Compound & Space group & Case & Method & Remark & Result \\
\hline
Si(100)-(2×1):H with one H per dimer atom & - & etch step F2(g) → F (on a further Si) + F (on the site's neighbour Si), with none of the surface's bonds parted (the first reaction of F2 near the Si-Si back bond of (*Si)2(*SiH)SiH; doped with P; P in place of a subsurface Si, two bonds from the site), 1.18 nm² cell & HSE06-D3(BJ)//r2SCAN+rVV10 & for very heavy doping, and the dopant's effect is uncertain by about 0.1 eV; its electronic state is in doubt; its k-points omit Γ, so the gap may be too wide & theoretical E$_g$ of the thin slab with adsorbed products, surface states included 0.30 eV \\
amorphous In-Ga-Zn-O (In:Ga:Zn = 2:1:3) & - & Zn atom (neighbours O at 1.86, 2.00, 2.05 and 2.06 Å; nearest metal Zn at 2.92 Å), defect-free, quenched sample 6 & LAK ΔSCF on r2SCAN geometries & not checked against measurements; a learned potential made the glass & Zn 2p core-level binding energy shift relative to the Zn average in the defect-free film 0.29 eV \\
amorphous In-Zn-O with In:Zn = 2:1 & - & O atom (neighbours Zn at 1.96 Å (which has 4 O), In at 2.16 Å (5 O), In at 2.31 Å (5 O), In at 2.38 Å (6 O); 2.37 Å from the defect) at an O vacancy (charge +2; the missing O was bonded to 4 In; nearest metals In at 2.0 Å, In at 2.1 Å, In at 2.3 Å, In at 2.6 Å and In at 3.4 Å), 1 eV broadening, energy scale calibrated to ZnO's measured peak & LAK with a full core hole on r2SCAN geometries & such values missed their lab check; a learned potential made the glass & X-ray absorption onset E$_{onset}$ at the O K edge (0.25 Mb criterion) 531.00 eV; O K-edge XAS centroid (528–548 eV) 537.99 eV; 1st peak energy in O K-XANES (of 3 peaks) 533.7 eV; hν at the 2nd of 3 O K-edge absorption maxima 537.7 eV; photon energy at the 3rd of 3 O K-edge absorption maxima 544.0 eV \\
SiO$_2$ & P3$_1$21 & mode I cleavage on (11-20), α-quartz structure, a corrugated cut whose sides interlock by 1.05 Å, with O outermost on both sides & PBEsol on rescaled r2SCAN geometries & not checked against measurements; may be of another magnetic state & σ$_{max}$ of the rigid traction–separation curve (estimated at the r²SCAN peak position) 50.9 GPa \\
interstitial O near the interface of Al2O3 on GaN(0001) & - & 3.8 Å into the amorphous Al2O3 from interface 1, the Ga face, (0001), of GaN against Al2O3, bonded to 2 Al + 1 O at charge 0, bonded to 3 Al at charge -2 & DFT-r2SCAN & one site in one model; a metastable level in HSE06; the same calculation in HSE06 missed its lab check & E(0/-1) − E$_V$, with E$_V$ of GaN 0.57 eV; E(-1/-2) − E$_V$, with E$_V$ of GaN 0.45 eV \\
Cu & Fm-3m & vacancy-assisted lanthanum migration, on Cu's site, paired with a vacancy of Cu & RPBE on r2SCAN geometries & not checked against measurements & E$_m$ (3D) 1.08 eV; peak energy of the highest impurity–vacancy exchange step, measured from the most strongly bound impurity–vacancy pair 1.08 eV; binding energy of the solute–vacancy pair (positive values mean binding) 1.11 eV \\
α-Al$_2$O$_3$(0001), hydroxylated, 15.3 bridging OH groups/nm² & - & reaction CoCp(CO)2 → Co(C5H5)(CO)* + CO (neutral ligand's displacement), 1.37 nm² cell & HSE06-D3(BJ)//r2SCAN+rVV10 & not checked against measurements; a spin crossing wasn't calculated; a structure isn't fully relaxed; its electronic state is in doubt & activation energy with respect to the adsorbed reactant 1.47 eV; TS energy vs. separated reactants 0.60 eV; E$_b$,rev referenced to the adsorbed products 0.04 eV \\
Ge & Fd-3m & C interstitial at the Lomer dislocation, Burgers vector 1/2⟨110⟩, line along ⟨110⟩, glide plane (001), core structure: 5/7 ring, one defect per 16.1 Å of line & HSE06 on r2SCAN geometries & the same calculation in r2SCAN missed its lab check in Si; may be much too strong, as the cell's other dislocations add to the shear; an electronic state is unsure; the crystal between the cell's cores is strongly sheared & defect–dislocation interaction energy, attraction counted as positive, Fermi energy 0.05 eV above the valence band edge 1.59 eV; defect–dislocation interaction energy, attraction counted as positive, Fermi energy 0.14 eV above the valence band edge 1.68 eV \\
amorphous In-Ga-O with In:Ga = 1:2 & - & O atom (bonded to 1 In and 2 Ga at 1.85 to 2.06 Å), defect-free, quenched sample 3 & HSE06 on r2SCAN geometries & such values missed their lab check; a learned potential made the glass & electric quadrupole coupling constant C_Q of the O-17 nucleus 5.57 MHz \\
single Re atom adsorbed on Hf(0001) & - & - & r2SCAN+rVV10 & this method missed its lab check on metal adatoms; the slab's magnetism may be an artefact & adsorption energy relative to the free atom (negative = bound) -5.920 eV \\
amorphous InGaZnO$_4$ surface model (OH coverage = 6.9 nm⁻²) & - & band of the Ga-O stretch of O bonded to Ga and Si (mixed with the antisymmetric Si-Cl stretch of Cl bonded to Si; one mode per cell) at the reacting site before the step O-Si(SiCl3)Cl2* + H2O → O-Si(SiCl3)Cl(OH)* + HCl (earlier: Si2Cl6 binds at O-H and loses Cl as HCl; SiCl3 = trichlorosilyl), 1.2 nm² cell & r2SCAN+rVV10 & such values missed their lab check in r2SCAN+rVV10; one small patch, and a learned potential made the glass & vibrational frequency in the harmonic approximation 577 cm-1; harmonic frequency with H replaced by D 575 cm-1 \\
bare, unpassivated (110) InP & - & N atom (in C6H18N3Ti; bonded to 2 C and Ti, and to In of the surface) of the adsorbed product of the step Ti(NMe2)4 → Ti(NMe2)3* + NMe2*, coverage 0.68 per nm² & r2SCAN+rVV10 & the product may have lower forms & bond length d(N-C) 1.48 Å; bond length d(N-Ti) 2.09 Å; N–In bond length to the surface 2.42 Å; z − z(top heavy atom of the adsorbate-free surface) 1.7 Å \\